First-principles data

r2SCAN gives Zr₄IrPt in P4/mcc an electric field gradient Vzz at Ir of -23.3 ×10²¹ V/m² and an electric field gradient asymmetry η at the iridium nucleus of 0.00.

r2SCAN gives Sc₂IrGe₂ in C2/m an electric field gradient Vzz at Ir of 21.8 ×10²¹ V/m², an electric field gradient asymmetry η at the iridium nucleus of 0.31, an Ir quadrupolar coupling magnitude of 430 MHz and a highest-frequency Ir NQR line of 218 MHz.

r2SCAN+rVV10 predicts that HgAu₂Te₂ in C2/m has an electric field gradient Vzz at Hg of -45.1 ×10²¹ V/m², an electric field gradient asymmetry η at the mercury nucleus of 0.29, a Hg quadrupolar coupling magnitude of 422 MHz, a highest-frequency Hg NQR line of 214 MHz, an electric field gradient Vzz at Au of -45.9 ×10²¹ V/m² and an electric field gradient asymmetry η at the gold nucleus of 0.18.

r2SCAN gives Ti₂VPtC in P4/mmm an electric field gradient Vzz at Pt of 9.14 ×10²¹ V/m² and an electric field gradient asymmetry η at the platinum nucleus of 0.00.

r2SCAN predicts that La₂Pt₂Ga in Cmmm has an electric field gradient Vzz at Pt of -38.7 ×10²¹ V/m² and an electric field gradient asymmetry η at the platinum nucleus of 0.88.

r2SCAN predicts that BaCa₃Ir in Pm-3m has an electric field gradient Vzz at Ir of -1.56 ×10²¹ V/m², an electric field gradient asymmetry η at the iridium nucleus of 0.00, an Ir quadrupolar coupling magnitude of 30.7 MHz and a highest-frequency Ir NQR line of 15.4 MHz.

r2SCAN predicts that LaIrAuSn2 in P4/nmm has an electric field gradient Vzz at Au of -8.31 ×10²¹ V/m² and an electric field gradient asymmetry η at the gold nucleus of 0.00.

r2SCAN+rVV10 gives AuF (gold monofluoride) in P2₁/m an electric field gradient Vzz at Au of 3.89 ×10²¹ V/m², an electric field gradient asymmetry η at the gold nucleus of 0.11, an Au quadrupolar coupling magnitude of 51.5 MHz and a highest-frequency Au NQR line of 25.8 MHz.